Calculated properties

compound	case	method	remark	segregation energy relative to a substitutional site in bulk NiAl (negative = favorable segregation) [eV]
substitutional Zr at the Ni site of the Σ5 (210)[001] symmetric tilt grain boundary in CsCl-type NiAl	solute replacing Ni at 0.3 Å from the GB plane, coverage of 1 atom per 0.73 nm²	r2SCAN	not checked against measurements; a lower, rearranged form isn't counted	-1.64